Computed values

Mn2PrSiGe [Cmcm] was studied in PBEsol+SOC (remark: doubtful: the reference from which the result counts may be unsound), where its alloy formation enthalpy from the I4/mmm parent compounds PrMn2Si2 and PrMn2Ge2 equals -4.828 meV/atom.